Simulation summary

r2SCAN+rVV10 gives a (0001)-oriented RuMg₂Cl₆ surface (R-3, No. 148) an ionization potential of 5.79 eV.